Computed values

Within PBE+D3(BJ), Cd₂Zr₂P₃Cl₃ [C2/m] (+1% uniaxial strain along [001]) is found to have a unit-cell parameter a of 17.70 angstrom, a lattice constant b of 3.740 angstrom, a cell length c of 6.830 angstrom, a D_calc of 4.479 g/cm3, an average nearest-neighbor distance of 2.579 angstrom and a minimum first-shell coordination distance d_min of P of 2.487 angstrom.
ordered Sn₀.₂₅Ge₀.₇₅ [P-4m2] (Pmm2 order) was studied in GGA-PBE, where its unit-cell parameter a equals 4.229 angstrom, its cell length c equals 6.014 angstrom, its D_calc equals 5.196 g/cm3 and its average nearest-neighbor distance equals 2.566 angstrom.
ordered MoS₁.₅Te₀.₅ [Imm2] (at 6 GPa) was studied in PBE+D3(BJ), where its unit-cell parameter a equals 3.172 angstrom, its lattice constant b equals 24.30 angstrom, its cell length c equals 5.456 angstrom, its D_calc equals 6.566 g/cm3, its average nearest-neighbor distance equals 2.430 angstrom and its minimum first-shell coordination distance d_min of Te equals 2.657 angstrom.
Within LDA, cubic K₃Sb (at 1 GPa) is found to have a unit-cell parameter a of 8.048 angstrom, a D_calc of 3.046 g/cm3, an average nearest-neighbor distance of 3.485 angstrom, a minimum first-shell coordination distance d_min of Sb of 3.485 angstrom, a maximum first-shell Sb–neighbour separation r_max of 3.485 angstrom and a ΔV/V of -5.105 %. In experiments on K3Sb (cubic, BiF3 type, Fm-3m) at ambient pressure, a = 8.493 Å and the density is 2.59 g/cm³ (X-ray density).